{"compound": "amorphous Al3O3N", "system": "one Kr atom, at one cell's lowest site, centred 1.56 Å from the nearest atom of the undisturbed glass, closest contact Kr to O 2.78 Å", "method": "PBE0-D3(BJ) on r2SCAN+rVV10 geometries", "remark": "not checked against measurements; a learned potential made the glass; bonds of the glass change", "E_sol (vs. free gas, < 0 if bound) [eV]": 2.03}
{"compound": "Ta", "space_group": "Im3̄m, No. 229", "system": "S in an interstitial position, most stable site, S next to 6 Ta, S taken from S2 gas", "method": "r2SCAN+rVV10 on rescaled r2SCAN geometries", "remark": "not checked against measurements", "solution energy without ZPE correction [eV]": -1.21, "ZPE-corrected solution energy (ZPE from r2SCAN) [eV]": -1.15}